DFT results

| Formula | Symmetry | System | Method | γ_surf [J/m2] |
|---|---|---|---|---|
| Ir₃Ta(0001) | No. 166 | 4.5 Å film | DFT (PBEsol) | 2.9 |
| Mo₂TaTi₂(0001) | No. 166 | 4.6 Å film | DFT (PBEsol) | 2.4 |